Simulation summary

Within one-shot HSE06 on r2SCAN+rVV10 orbitals and geometries, a freestanding Hf0.5Zr0.5O2 membrane with (-111) faces and 6 cation layers, derived from the monoclinic P21/c polymorph (Hf and Zr planes in alternation, bare slab, 2 In substituted for Hf and 1 O vacancy per 44 Å² cell, dopants at mid-thickness) (remark: not checked against measurements) is found to have a solution energy (taking up bixbyite In2O3 and giving off monoclinic HfO2) of 0.981 eV per In.
an isolated slab of 7 cation layers cleaved from bulk α-Al2O3 (corundum, R-3c) along the (0001) plane (In-doped, 1 In for Al per 78 Å² cell, dopants in the topmost cation plane, bare, 2 × 2 lateral supercell, indexing cell 4.8 × 4.8 × 13.0 Å) was studied in LDA on r2SCAN+rVV10 geometries (remark: not checked against measurements), where its solution energy (taking up bixbyite In2O3 and giving off corundum) equals 0.545 eV per In and its change on doping in the vacuum-level step (face near the dopants minus far face) equals -0.44 eV.
a freestanding (110)-oriented rutile TiO2 (P42/mnm) film 6 cation layers thick (2×1 in-plane supercell, bare slab, 2 In replacing Ti plus 1 O vacancy in a 38 Å² cell, dopants in the film's middle layers) was studied in LDA on r2SCAN+rVV10 geometries (remark: not checked against measurements), where its solution energy (taking up bixbyite In2O3 and giving off rutile TiO2) equals 1.328 eV per In and its magnitude of the change on doping in the vacuum-level step equals 0.22 eV.
a free-standing (100) film of 6 cation layers cut from polar orthorhombic (Pca21) HfO2 (polar axis c, 1×2 cell, bare, doped with 2 In for Hf and 1 O vacancy per 51 Å² cell, dopants in the second cation layer) was studied in PBEsol on r2SCAN+rVV10 geometries (remark: not checked against measurements), where its solution energy (taking up bixbyite In2O3 and giving off monoclinic HfO2) equals 0.680 eV per In and its change on doping in the vacuum-level step (face near the dopants minus far face) equals -0.34 eV.